Within PBEsol, the (010) facet of La2CoAg (No. 11) (8.9 Å slab) is found to have a WF of 2.74 eV.
Within GW (G0W0 from r²SCAN), Se incorporated on the S sublattice in CdI2-type silicon disulfide (No. 164) (3.12% Se-doped) is found to have a calculated largest energy gap near the Fermi level of 2.440 eV and a calculated electronic gap between occupied and empty levels of 2.440 eV.
Within r²SCAN-L, a neutral vacancy on the Ni sublattice (next to 4 Si) in PtNi3Si5 (No. 156) (supercell of 36 atoms) is found to have an average DOS within approximately ±0.4 eV of the Fermi level of 0.287 states/eV per atom.
Rh incorporated on the Ge sublattice in L12 Ni3Ge (1 out of 8) was studied in LDA, where its average DOS within approximately ±0.4 eV of the Fermi level equals 1.002 states/eV per atom.
Within PBEsol, Y2PtTe (No. 166) (remark: without LO-TO splitting) is found to have a maximum zone-center phonon frequency (no LO-TO splitting) of 171 cm⁻¹.
The (110) facet of Sc2InAlN4 (No. 99) (4.5 Å slab) was studied in PBEsol, where its surface energy σ equals 1.05 J/m².
Within PBEsol, the (11-20) surface of TaNb2C2 (R-3m) (4.7 Å film) is found to have a WF of 3.67 eV.
Within r²SCAN-L, Li on a lattice site (14-fold site) in chromium (Cr) (No. 223) (1 out of 32) (remark: doubtful: it includes the strain energy of another functional's geometry) is found to have a substitution energy of 2.08 eV.
The (10-10) facet of rhombohedral barium bismuthate (3.6 Å slab) was studied in r2SCAN, where its E_vac − E_VBM equals 5.22 eV.
The (110) facet of RbKS (No. 62) (10.6 Å slab) was studied in N12-SX, where its E_vac − E_CBM equals 0.99 eV.
Sn incorporated on the Ge sublattice in FeGaGe (No. 70) (1 out of 12) was studied in r2SCAN (remark: doubtful), where its substitution energy equals 0.27 eV.
Within HISS, the (100) facet of Ga4AlN3P2 (No. 5) (11.5 Å slab) (remark: doubtful: it includes the strain energy of another functional's geometry) is found to have a surface energy σ of 2.31 J/m².
Within HSE06+D3(BJ), ZnTeMoO6 (No. 18) is found to have a calculated largest energy gap near the Fermi level of 4.156 eV and a calculated electronic gap between occupied and empty levels of 4.156 eV.
A neutral Ag-on-Sc antisite defect (14-fold site) in Sc4Ag2ZnAl (No. 166) (supercell of 32 atoms) was studied in PBEsol, where its average DOS within approximately ±0.4 eV of the Fermi level equals 0.866 states/eV per atom.
The (100) facet of In3Al2Sb5 (No. 119) (9.0 Å slab) was studied in PBEsol, where its E_vac − E_VBM equals 4.64 eV.
Within r2SCAN, Au2Ag3 (No. 71) is found to have a formation energy per atom of -0.07 eV per atom.